Computed values

Formula; Space group; System; Theory; Remark; Result
LiGaTe2; No. 166; -; DFT (PBEsol); -; "lowest zone-center optical phonon frequency (negative if imaginary) 49.83 cm-1; phonon resistivity ρ_ph perpendicular to c at T = 300 K 108.4 μΩ·cm; e-ph resistivity at 300 K (I ∥ c) 360.0 μΩ·cm; EPC constant λ 1.198; electronic MFP λ_e (T = 300 K) 1.940 nm"
ScAg2GaS4; No. 82; -; DFT (PBEsol); -; electron effective mass 0.90 m_0
Cs2Li4Br5Cl; No. 121; -; PET-OMAD-S (machine-learned potential); -; incompressibility 19 GPa
PdGe; No. 198; -; optB88-vdW; -; density of states within about 0.2 eV of the Fermi energy 0.245 states/eV per atom
TiAg5; No. 123; -; MACE-MPA-0 (machine-learned potential); without LO-TO splitting; top zone-centre optical mode 192 cm-1
Cd2Zn3Se4Te; R3m; on the lattice of Mg2Zn3Se4Te; SevenNet-0 (machine-learned potential); without LO-TO splitting; top zone-centre optical mode 214 cm-1
Ga4SeS5; Cm; -; r2SCAN+D3(BJ); -; "ρ_calc 4.187 g/cc; average nearest-neighbour interatomic distance 2.314 Å; cell parameter a 18.70 Å; b 3.665 Å; cell length c 5.997 Å; angle β between the conventional lattice vectors a and c 90.97 °"
Cd2SrS3; No. 71; -; PET-MAD-S 1.6 (machine-learned potential); -; lowest zone-center optical phonon frequency (negative if imaginary) -34.05 cm-1
Rb2TlInBr4; No. 10; -; HISS+SOC; -; calculated electronic band gap 3.61 eV
HfTiRuPtSb2; No. 9; -; DFT (r2SCAN); -; "shortest Ti–neighbor distance in the first coordination shell 2.639 Å; maximum distance from Ti to its first-shell neighbors 3.218 Å"
Cd4ZnS4Te; No. 119; -; PET-MAD-S 1.6 (machine-learned potential); -; mean atomic volume 25.8 Å³/atom
CdHgZnSe3; No. 44; -; Stillinger-Weber (force field); without LO-TO splitting; top zone-centre optical mode 307 cm-1
Mg3ZrAu4; No. 229; -; rSCAN; -; density of states within about 0.2 eV of the Fermi energy 0.578 states/eV per atom
Co4Hf3V; Im-3m; -; PBEsol+DMFT; -; "highest long-lived on-site d-electron moment in the paramagnetic (PM) phase 1.667 Bohr magnetons; maximum equal-time d-shell moment 2.415 Bohr magnetons; quasiparticle mass enhancement 1/Z 2.396"
ZrCuZn2; No. 216; in the unit cell of ZrAuZn2; DFT (r2SCAN); -; "average nearest-neighbour interatomic distance 2.801 Å; mean distance between the copper site and the 8 closest atoms 2.801 Å"
Ta2TiC3; No. 139; -; DFT (PBEsol); -; formation enthalpy -0.80 eV/atom
Mg3Zn3SnO8; No. 12; -; rigid-ion Morse (force field); -; "G_VRH 78.49 GPa; aggregate Young's modulus Y (VRH) 197.8 GPa; VRH Poisson's ratio 0.260; speed of sound (longitudinal, polycrystalline) 6.642 km s⁻¹; shear sound speed (polycrystalline) 3.782 km s⁻¹; elastic-constant Debye temperature T_D 573.3 K"
Ti3Al; No. 139; -; r2SCAN+D3(BJ)-ATM; -; "density of states within about 0.2 eV of the Fermi energy 0.943 states/eV per atom; ⟨v_F⟩ 2.288 10⁵ m/s"
CuAgMnSbS4; No. 82; -; rMS-RPBEl; -; mean atomic volume 22.7 Å³/atom
Zr2GeC; No. 160; -; HISS; -; calculated electronic band gap 0.00 eV
pyrite-type SiAs2; Pa-3; -; rSCAN; -; calculated electronic band gap 0.00 eV
B2AsSb; No. 160; (0001) in-plane biaxial strain of +0.8%; DFT (r2SCAN); -; "strain energy 1.867 meV/atom; mean biaxial stress (tension positive) 2.356 GPa"
CaNiC2; No. 38; -; DFT-LDA; -; "shear sound speed (polycrystalline) 4.448 km s⁻¹; elastic-constant Debye temperature T_D 644.5 K"
Fe2CoPt2Ni; P4mm; -; EAM (force field); -; "single-crystal elastic constant C44 96.39 GPa; VRH Poisson's ratio 0.373; speed of sound (longitudinal, polycrystalline) 4.269 km s⁻¹; shear sound speed (polycrystalline) 1.921 km s⁻¹; elastic-constant Debye temperature T_D 280.3 K"
PNO2F6; No. 12; -; HSE06+D3; -; "b 5.676 Å; cell length c 4.906 Å; ρ_calc 2.608 g/cc; average nearest-neighbour interatomic distance 1.465 Å; angle β between the conventional lattice vectors a and c 91.14 °"
CaCuRuSi2; No. 119; -; DFT (PBEsol); -; formation enthalpy -0.54 eV/atom
Na2Li2PtO4; No. 12; -; DFT (r2SCAN); -; "lowest zone-center optical phonon frequency (negative if imaginary) 162.1 cm-1; mean high-frequency relative permittivity 3.947; orientationally averaged refractive index in the long-wavelength limit 1.987"
AlB3N4; No. 115; -; GLLB-SC; -; calculated electronic band gap 5.64 eV
Ti2NbPt; Fm-3m; -; DFT (PBEsol); -; elastic-constant Debye temperature T_D 360.4 K
K2VBr3F; No. 71; -; PET-OMat-S (machine-learned potential); not the ground state; lowest zone-center optical phonon frequency (negative if imaginary) 48.11 cm-1
Fr2Mn2BrCl5; No. 38; uniaxial strain ε = +2.4% along [100]; DFT (PBEsol); not the ground state; lowest zone-center optical phonon frequency (negative if imaginary) 18.61 cm-1
ordered CdS0.5Se0.5; No. 8; -; optB86b-vdW; doubtful: it includes the strain energy of another functional's geometry; formation enthalpy -0.62 eV/atom